First-principles data

optB88-vdW//rev-vdW-DF2 gives NHN* → N₂* + H* on Mo(111) (remark: not checked against measurements) a reaction energy (each species adsorbed separately) of -0.55 eV.

optB88-vdW//rev-vdW-DF2 gives the reaction Ir(C2H4)(CO)3* → Ir(CO)3* + C2H4* on Al/Ir-terminated IrAl(110) (remark: this method puts whole depositions too far uphill) a reaction energy (each species adsorbed separately) of -0.38 eV.

r²SCAN+rVV10 gives the reaction [CHO2]* + Ru(tmm)(CO)3 → [CHO2]Ru(tmm)(CO)2* + CO (Ru(tmm)(CO)3 = tricarbonyl(trimethylenemethane)ruthenium) at a full inhibitor layer of HCOOH (bound by HCOOH + OH* → CHO2* + H2O; 4.1 per nm²) on amorphous SiO2 with 4.1 OH per nm² (1.45 nm² cell) (remark: not checked against measurements; one patch of a glass that a learned potential made; the separated products may be too high; the slab has a lower form) a reaction energy (from the separated reactants to the separated products) of 1.24 eV.

rev-vdW-DF2 predicts that the elementary step RuO₄* → RuO₃* + O* on CO-covered Ru(0001) with 7.9 preadsorbed CO per nm² (periodic surface cell of 1.02 square nanometres) (remark: this method puts whole depositions too far uphill; a bond is so stretched that an adsorbate may be little more than its pieces; an adsorbed state may be short-lived; it may split as it lands; a ligand has nearly left the adsorbed molecule) has a reaction energy (each species adsorbed separately) of -1.09 eV.

PBE0-D3(BJ) on r²SCAN+rVV10 geometries gives the reaction Si-O + H2O → Si-OH + H-O of one molecule with one Si-O bond in carbon-doped oxide (SiCOH) with one CH3 for every three Si (amorphous Si₃₀C₁₀O₅₅H₃₀ model) (scissile bond 1.63 Å, one site picked for low product energy, Si reaction center bound to 3 O and 1 C, departing O bound to 2 Si at 151° from the scissile bond) (remark: the same calculation in r2SCAN+rVV10 missed its lab check on reaction energies; the glass is a bond-switching model) a reaction energy (from the free gas and the empty glass, negative if favourable) of -0.72 eV.

r²SCAN+rVV10//rev-vdW-DF2 predicts that the reaction CH2C(C)CH* → CH2CC* + CH* on Al-terminated RuAl(100) (remark: not checked against measurements) has a reaction energy (each species adsorbed separately) of 0.22 eV.

optB88-vdW//rev-vdW-DF2 predicts that C₂H₄(ads) → 2 CH₂(ads) on Al₃Ti(110) with Al termination (remark: not checked against measurements) has a reaction energy (each species adsorbed separately) of -0.28 eV.

r²SCAN+rVV10 gives the reaction O-H* + Hf(OtBu)4 → O-Hf(OtBu)3* + tBuOH (Hf(OtBu)4 = tetrakis(tert-butoxo)hafnium) on a-TiO₂ with an OH site density of 4.1 sites/nm² (1.46 nm² periodic slab model) (remark: not checked against measurements; one patch of a glass that a learned potential made; the path is probably at a poor site) a reaction energy (from the separated reactants to the adsorbed products) of -2.11 eV, a reaction energy (from the separated reactants to the separated products) of -1.33 eV, a reaction energy (from the separated reactants to the separated products, with the surface annealed) of -1.45 eV and a desorption energy of the gaseous product of 0.78 eV.

ωB97M-V//r²SCAN+rVV10 gives the reaction Ge2H6(g) → GeH3* + GeH3* (dissociative adsorption; GeH3 goes to the Si atom and GeH3 to the Ge atom) at the two atoms of one dimer (bare Si and bare Ge) on otherwise H-terminated Si(001)-(2×1) (2.36 nm² simulation cell) (remark: not checked against measurements; other bonds change too; the product isn't quite the equation's) a reaction energy (from the separated reactants to the product) of -1.24 eV.

HSE06-D3(BJ)//r²SCAN+rVV10 predicts that the reaction O-H* + SnCl4 → O-SnCl3* + HCl on amorphous Si₂N₂O with surface coverages of 1.7 nm⁻² for NH₂, 3.4 nm⁻² for OH and 3.4 nm⁻² for NH (1.18 nm² periodic slab model) (remark: not checked against measurements; its edge-sharing tetrahedra may be unusually reactive; one patch of a glass that a learned potential made; the slab has a lower form) has a reaction energy (from the separated reactants to the adsorbed products) of -0.50 eV, a reaction energy (from the separated reactants to the separated products) of -0.22 eV and a desorption energy of the gaseous product of 0.28 eV.

RPBE//rev-vdW-DF2 predicts that the reaction H2* + Cl* → HCl* + H* on Si-terminated hexagonal MoSi2(10-11) (remark: not checked against measurements) has a reaction energy (each species adsorbed separately) of 0.53 eV.

RPBE//rev-vdW-DF2 gives *SiH₂Br → *SiHBr + *H on TaSi₂(101̄2) (Si-terminated) (remark: not checked against measurements; the surface itself rearranges) a reaction energy (each species adsorbed separately) of -0.28 eV.

rev-vdW-DF2 predicts that the reaction SiH3SiH2SiH2* → SiH3SiH2* + SiH2* on Si/Ti-terminated C54-TiSi2(131) (axes a < b < c) (remark: not checked against measurements; a bond is so stretched that an adsorbate may be little more than its pieces; an adsorbate has partly split) has a reaction energy (each species adsorbed separately) of -0.83 eV.

RPBE//rev-vdW-DF2 predicts that the reaction CHOH* → CH* + OH* on Ir(211) (remark: not checked against measurements) has a reaction energy (each species adsorbed separately) of -0.58 eV.

PBE0-D3(BJ) on r²SCAN+rVV10 geometries predicts that the reaction Si-CH3 + H2 → Si-H + CH4 of one molecule with one Si-CH3 bond in a-SiC:H (42 at.% H, Si₄₀C₄₄H₆₀) (at one typical 1.88 Å bond of the attacked SiC4 unit, leaving-group C attached to 3 H and 1 Si, its other bonds at 106°, 108° and 120° to this one) (remark: the same calculation in r2SCAN+rVV10 missed its lab check on reaction energies; the glass is a bond-switching model) has a reaction energy (from the free gas and the empty glass, with the by-product removed to the gas, negative if favourable) of -0.27 eV.

r²SCAN+rVV10//rev-vdW-DF2 gives the reaction Ta(N(CH3)2)(NH3)* → Ta(NH3)* + N(CH3)2* on N-terminated ε-TaN(10-11) (remark: this method puts whole depositions too far uphill) a reaction energy (each species adsorbed separately) of 0.15 eV.

optB88-vdW//rev-vdW-DF2 predicts that CH₃CH(C)NCHCNC* → CH₃CH(C)NCHC* + CN* on Ni(111) (remark: not checked against measurements) has a reaction energy (each species adsorbed separately) of -0.30 eV.

r²SCAN+rVV10 gives the reaction Hf(NEtMe)4 → Hf(NEtMe)3* + NEtMe* (with further changes of bonds; Hf(NEtMe)4 = tetrakis(ethylmethylamido)hafnium) on wurtzite-type CoO(0001) surface with a bridging OH coverage of 5.7 nm⁻² (model of the native oxide of Co) (1.40 nm² periodic slab model) (remark: not checked against measurements; other bonds change too) a reaction energy (from the separated reactants to the adsorbed products, with the surface annealed) of -2.71 eV.

optB88-vdW//rev-vdW-DF2 gives the reaction CN* → C* + N* on Al-terminated γ-TiAl(110) (remark: not checked against measurements) a reaction energy (each species adsorbed separately) of -1.41 eV.

rev-vdW-DF2 gives the reaction Al(N(CH3)2)3I* → Al(N(CH3)2)2I* + N(CH3)2* on Al-terminated θ-CuAl2(001) (remark: this method puts whole depositions too far uphill) a reaction energy (each species adsorbed separately) of -0.16 eV.

r²SCAN+rVV10 gives the reaction Ge-H* + SiH2Cl2 → Ge-SiH2Cl* + HCl on H-capped germanium (100)-(2×1) surface, one H on each atom of the dimers (1.28 nm² periodic slab model) (remark: not checked against measurements) a reaction energy (from the separated reactants to the adsorbed products) of 0.28 eV, a reaction energy (from the separated reactants to the separated products) of 0.52 eV and a desorption energy of the gaseous product of 0.24 eV.

optB88-vdW//rev-vdW-DF2 predicts that the reaction Ni(Me-amd)2* → Ni(Me-amd)* + Me-amd* on Si-terminated NiSi2(111) (Me-amd: N,N'-dimethylacetamidinate) (remark: this method puts whole depositions too far uphill) has a reaction energy (each species adsorbed separately) of -0.98 eV.

rev-vdW-DF2 predicts that the reaction SiN(C(CH3)(NCH3))(CH3)* → Me-amd* + Si* on Ni-terminated δ-Ni2Si(100) (axes b < a < c) (Me-amd: N,N'-dimethylacetamidinate) (remark: not checked against measurements; the surface itself rearranges) has a reaction energy (each species adsorbed separately) of 0.19 eV.

RPBE//rev-vdW-DF2 predicts that *CHOH → *COH + *H on CoSi₂(111) (Si-terminated) (remark: not checked against measurements) has a reaction energy (each species adsorbed separately) of 0.30 eV.

RPBE//rev-vdW-DF2 predicts that SiH₂SiH₂(ads) → 2 SiH₂(ads) on NbSi₂(101̄2) with Si termination (remark: not checked against measurements; an adsorbate has partly split) has a reaction energy (each species adsorbed separately) of -0.11 eV.

optB88-vdW//rev-vdW-DF2 gives hydrogen transfer from adsorbed CH₃CHCHC to the Si-terminated HfSi(210) surface (b < c < a setting) to form adsorbed CH₃CCHC (remark: not checked against measurements) a reaction energy (each species adsorbed separately) of 0.15 eV.

r²SCAN+rVV10 predicts that the reaction RuCp2 → C10H9Ru* + H* (by C-H scission; RuCp2 = bis(cyclopentadienyl)ruthenium) on OH-covered Cu₂O(100) (5.6 bridging OH per nm²), a model for native Cu oxide (1.43 nm² periodic slab model) (remark: not checked against measurements) has a reaction energy (from the separated reactants to the adsorbed products, with the surface annealed) of -0.98 eV.

RPBE//rev-vdW-DF2 predicts that the reaction CH3CH2CHCH* → CH3CHCHCH* + H* on Si-terminated PtSi(011) (axes b < a < c) (remark: not checked against measurements) has a reaction energy (each species adsorbed separately) of -0.46 eV.

HSE06-D3(BJ)//r²SCAN+rVV10 predicts that the reaction 2 Bi (top layer) → Bi2(g) + a dimer vacancy (desorption of a group V dimer) at the two atoms of one dimer (bare Bi and bare Bi) on clean Si(001)-(2×1) (2.36 nm² simulation cell) (remark: not checked against measurements; its electronic state is in doubt) has a reaction energy (to the separated products) of 6.34 eV.

rev-vdW-DF2 predicts that *SiBr₂Cl → *SiBr₂ + *Cl on Mo₃Si(110) (Si-terminated) (remark: not checked against measurements) has a reaction energy (each species adsorbed separately) of 0.18 eV.

optB88-vdW//rev-vdW-DF2 gives the reaction Mo((CH3)3CN)(NH3)* → Mo((CH3)3CNH)(NH2)* on Mo/N-terminated β-Mo2N(001) (remark: this method puts whole depositions too far uphill; the program warned about an electronic state) a reaction energy (each species adsorbed separately) of -0.99 eV.

r²SCAN+rVV10 gives the etch step *Hf + *NH2 + HF(g) + HF(g) → *Hf-F + HF(g) + NH3(g) (HF turning NH2 into NH3, with a second HF as the proton's relay) on monoclinic HfO₂(001) after amination, with 3.8 bridging NH₂ and 3.8 bridging OH per nm² (in-plane supercell area: 1.06 nm2) (remark: not checked against measurements; the surface is metastable, as it has a lower form) a reaction energy (from the separated reactants to the separated products) of -0.30 eV and a reaction energy (from the separated reactants to the separated products, at the best site found) of -1.10 eV.